Calculated properties

amorphous Si3N4 with 4.3 NH2 and 4.3 NH per nm², reaction Ru(chd)(CO)3 → RuC9H8O3(NH2)* (in which the surface's Si-N bond parts, with what it took from the surface in brackets; Ru(chd)(CO)3 = tricarbonyl(1,3-cyclohexadiene)ruthenium), 1.16 nm² cell / ωB97M-V//r2SCAN+rVV10 (remark: not checked against measurements; its edge-sharing tetrahedra may be unusually reactive; one patch of a glass that a learned potential made; the slab has a lower form) / final-state energy with products adsorbed, relative to reactants at infinite separation -0.59 eV
decomposition of surface-bound CH2NH2 to surface-bound CH2NH and hydrogen adatom on Ni(111) / optB88-vdW//rev-vdW-DF2 (remark: not checked against measurements) / surface reaction energy ΔE, each adsorbate in its own cell 0.11 eV
AlH2(N(CH3)3)* → AlH(N(CH3)3)* + H* on Al-terminated RuAl(100) / optB88-vdW//rev-vdW-DF2 (remark: this method puts whole depositions too far uphill) / surface reaction energy ΔE, each adsorbate in its own cell 0.62 eV
Cu (111), bare, reaction Ru(tmm)(CO)3 → Ru(tmm)(CO)2* + CO* (Ru(tmm)(CO)3 = tricarbonyl(trimethylenemethane)ruthenium) at a full inhibitor layer of pyridine (bound by pyridine → C5H4N* + ½ H2; 4.7 per nm²), less one molecule per cell,, in-plane cell area 1.48 nm² / r2SCAN+rVV10 (remark: not checked against measurements; the inhibitors move aside, over an unknown barrier) / final-state energy with products adsorbed, relative to reactants at infinite separation 0.71 eV
the reaction HI* → H* + I* on Si-terminated HfSi(210) (axes b < c < a) / optB88-vdW//rev-vdW-DF2 (remark: not checked against measurements) / surface reaction energy ΔE, each adsorbate in its own cell -1.35 eV
the reaction Rh(CH2CHCHCH2)* + O* → Rh(CH2CHCCH2)* + OH* on Rh(211) / RPBE//rev-vdW-DF2 (remark: this method puts whole depositions too far uphill) / surface reaction energy ΔE, each adsorbate in its own cell 0.11 eV
the reaction CCHOH* + O* → CCHO* + OH* on Ru(0001) / rev-vdW-DF2 (remark: not checked against measurements) / surface reaction energy ΔE, each adsorbate in its own cell 0.56 eV
dissociation of Mo(N(CH3)2)4* into Mo(CH3NCH2)(N(CH3)2)3* and H* on Mo(110) with 14.3 preadsorbed Si atoms per nm², slab cell with a surface area of 1.75 nm² / optB88-vdW//rev-vdW-DF2 (remark: this method puts whole depositions too far uphill; includes a transfer of charge that depends on the cell, and is probably overstated; an adsorbed state may be short-lived; the surface itself rearranges) / surface reaction energy ΔE, each adsorbate in its own cell -1.45 eV
the reaction MoOI4* → MoI4* + O* on Mo/Si-terminated tetragonal MoSi2(110) / rev-vdW-DF2 (remark: this method puts whole depositions too far uphill) / surface reaction energy ΔE, each adsorbate in its own cell -0.54 eV
bare TiN(100), reaction HfCl4 → HfCl4* (between the inhibitors) at a full inhibitor layer of butanal (bound by butanal → C4H7O* + ½ H2; 5.6 per nm²), less one molecule per cell,, 1.78 nm² cell / r2SCAN+rVV10 (remark: not checked against measurements) / final-state energy with products adsorbed, relative to reactants at infinite separation -1.92 eV
hydroxylated m-HfO2 (001) surface, bridging OH density 7.6 nm⁻², etch step HF(g) → F (on 1 Hf) + H (on 1 O) (HF splitting its H-F bond, starting over Hf and O), 1.06 nm² slab cell / ωB97M-V//r2SCAN+rVV10 (remark: not checked against measurements) / reaction energy with the separated reactants as the zero of energy -1.65 eV
Nb(110) + 4.9 Cl nm⁻² (terrace), etch step *NbCl2 + *Cl → NbCl3(g) (the Nb is an adatom, and takes Cl from the terrace), 1.23 nm² slab cell / r2SCAN+rVV10 (remark: not checked against measurements) / reaction energy to the adsorbed products, before desorption 0.14 eV
the reaction SiF3CH3* → CH3* + SiF3* on Ru/Si-terminated CsCl-type RuSi(110) / optB88-vdW//rev-vdW-DF2 (remark: not checked against measurements) / surface reaction energy ΔE, each adsorbate in its own cell -0.01 eV
reaction cyclo[CCCHCHCHCH]* → CHCHCHCHCC* on Mo/N-terminated β-Mo2N(001) / r2SCAN+rVV10//rev-vdW-DF2 (remark: not checked against measurements) / surface reaction energy ΔE, each adsorbate in its own cell 0.29 eV
Co(0001) + 7.1 Cl nm⁻² (terrace), etch step *CoCl + *Cl → CoCl2(g) (the Co is an adatom, and takes Cl from the terrace), 0.84 nm² slab cell / RPBE//r2SCAN+rVV10 (remark: not checked against measurements; the open-shell product is less sure) / ΔE_rxn including desorption of the products 0.70 eV / desorption energy of the gaseous product from its lowest adsorbed form found 0.91 eV
otherwise adsorbate-free Si(001)-(2×1), reaction Ge2H5* → GeH2* + GeH3* (decomposition of an adsorbed fragment; the group's GeH3 moves to a surface Si atom that is bonded to its site, and its Ge atom bonds to a surface Si atom that is bonded to its site) at neighbouring atoms of two dimers in one row (Si-Ge2H5 and Si-H), in-plane supercell area 2.36 nm² / rev-vdW-DF2//r2SCAN+rVV10 (remark: not checked against measurements; a state with two lone dangling bonds may have a lower, spin-polarized form) / energy of reaction -0.09 eV
reaction AlCpI2* → AlI2* + (Cp)* on Al/Ir-terminated IrAl(110) / r2SCAN+rVV10//rev-vdW-DF2 (remark: this method puts whole depositions too far uphill) / surface reaction energy ΔE, each adsorbate in its own cell 0.43 eV
the reaction SiH2Cl2* → SiHCl2* + H* on Si-terminated C54-TiSi2(111) precovered with 3.7 N(CH3)2 per nm², 1.36 nm² cell / optB88-vdW//rev-vdW-DF2 (remark: not checked against measurements; an adsorbed state may be short-lived; it may split as it lands; the layer rearranges into a higher form than its reference, and a lower one may exist) / surface reaction energy ΔE, each adsorbate in its own cell -0.43 eV
methylated a-SiO2 (SiOCH model) with 2.8 Si-CH3 and 1.4 OH per nm², reaction O-H* + Ru(C6H6)(chd) → O-Ru(chd)(C6H6·H)* (Ru(C6H6)(chd) = (benzene)(1,3-cyclohexadiene)ruthenium), in-plane cell area 1.45 nm² / HSE06-D3(BJ)//r2SCAN+rVV10 (remark: not checked against measurements; one patch of a glass that a learned potential made; the slab may have a lower form) / final-state energy with products adsorbed, relative to reactants at infinite separation 0.05 eV
amorphous Al2O3 with 7.2 OH per nm², reaction [C2H3O2]* + WF6 → F* + [C2H3O2]WF5* at a full inhibitor layer of acetic acid (bound by AcOH + OH* → C2H3O2* + H2O; 5.4 per nm²), 1.11 nm² cell / r2SCAN+rVV10 (remark: not checked against measurements; one patch of a glass that a learned potential made; other bonds change too; the reference layer relaxed to a lower form; the slab has a lower form) / final-state energy with products adsorbed, relative to reactants at infinite separation 0.02 eV
W (110), bare, reaction MoCl5 → MoCl4* + Cl* at a full inhibitor layer of acetylacetone (enol) (bound by Hacac → C5H7O2* + ½ H2; 2.7 per nm²), in-plane cell area 1.48 nm² / r2SCAN+rVV10 (remark: not checked against measurements; other bonds change too; the inhibitors move aside, over an unknown barrier) / final-state energy with products adsorbed, relative to reactants at infinite separation -1.93 eV
the reaction H2* + F* → HF* + H* on Si-terminated Mo3Si(110) / r2SCAN+rVV10//rev-vdW-DF2 (remark: not checked against measurements) / surface reaction energy ΔE, each adsorbate in its own cell 1.24 eV
surface reaction CpAl(CH3CH(CH2)CH3)2(ads) → Al(CH3CH(CH2)CH3)2(ads) + Cp(ads) on Al/Ni-terminated NiAl(110) / RPBE//rev-vdW-DF2 (remark: this method puts whole depositions too far uphill) / surface reaction energy ΔE, each adsorbate in its own cell -0.56 eV
SiHCH2CHCH2(a) → CH2CHCH2(a) + SiH(a) at the Si-terminated CoSi2(111) surface / r2SCAN+rVV10//rev-vdW-DF2 (remark: not checked against measurements) / surface reaction energy ΔE, each adsorbate in its own cell -0.32 eV
the reaction cyclo[CH(SiH)CHCHCHCH]* → cyclo[CH(Si)CHCHCHCH]* + H* on Sc/Si-terminated ScSi(010) (axes c < a < b) / optB88-vdW//rev-vdW-DF2 (remark: not checked against measurements; the program warned about an electronic state) / surface reaction energy ΔE, each adsorbate in its own cell -0.16 eV
amorphous Zr2Al2O7, reaction Zr-O + H2O → Zr-OH + H-O of one molecule with one Zr-O bond, at one 2.18 Å bond picked for a low transition state, with the attacked Zr bonded to 6 O, and the leaving O to 3 Zr at angles of 104° and 133° to the bond / r2SCAN on r2SCAN+rVV10 geometries (remark: the same calculation in r2SCAN+rVV10 missed its lab check on reaction energies; a learned potential made the glass; other bonds change too; the search is unsure in glasses with a metal; the attacked bond doesn't fully break) / ΔE_rxn (vs. free molecule + empty glass, negative = favourable) -0.24 eV
reaction Al(CH3CH(CH2)CH3)(N(CH3)2)* → Al(N(CH3)2)* + CH3CH(CH2)CH3* on Al-terminated γ-TiAl(110) / RPBE//rev-vdW-DF2 (remark: this method puts whole depositions too far uphill) / surface reaction energy ΔE, each adsorbate in its own cell 0.76 eV
the reaction Ir(EtCp)(chd)* → Ir(cyclo[C(CHCH3)CHCHCHCH])(chd)* + H* on Ir(111), chd: 1,3-cyclohexadiene / rev-vdW-DF2 (remark: this method puts whole depositions too far uphill) / surface reaction energy ΔE, each adsorbate in its own cell -2.99 eV
OSG network (SiCOH) of composition Si32C16O48H32 whose bridging units are 25% CH2, reaction Si-O + H2 → Si-H + H-O of one molecule with one Si-O bond, typical-bond average, N = 3 / PBE0-D3(BJ) on r2SCAN+rVV10 geometries (remark: the same calculation in r2SCAN+rVV10 missed its lab check on reaction energies; the glass is a bond-switching model) / ΔE_rxn (vs. free molecule + empty glass, negative = favourable) 1.69 eV
otherwise clean Si(001)-2×1, with one Ge atom just under the site, reaction H* + H* → H2(g) (recombinative desorption) at neighbouring atoms of two dimers in one row (Si-H and Si-H), 2.36 nm² cell / RPBE//r2SCAN+rVV10 (remark: not checked against measurements; a bare dimer is flat rather than buckled in some state) / energy change of reaction, final state = separated products 1.37 eV / reaction energy to the adsorbed products, before desorption 1.93 eV
fluorinated beta-Ga2O3(010), 11.6 F/nm², ligand transfer F* + CCl4 → Cl* + CFCl3, which hands Cl to a top Ga atom (originally bonded to 3 F and 2 O), 1.37 nm² slab cell / HSE06-D3(BJ)//r2SCAN+rVV10 (remark: not checked against measurements; the ligand ends on another atom; the surface is metastable, as it has a lower form) / energy of reaction between the separated reactants and the separated products -0.63 eV
CH3C* dissociation into CH3* and C* on the Al-terminated Al3Ta(110) surface / RPBE//rev-vdW-DF2 (remark: not checked against measurements) / surface reaction energy ΔE, each adsorbate in its own cell 0.80 eV